DFT results

Crystal  Space group  Functional  λ
Cd1 Na1 Pb1  P4/nmm  linear response in PBEsol  0.42